MS2 gives Co2GeSi (Pmn21) a density of states within about 0.2 eV of the Fermi level of 0.245 states/eV per atom, a spin polarisation near the Fermi level of 8.19 % and a largest spin moment on one atom of 0.570 μB.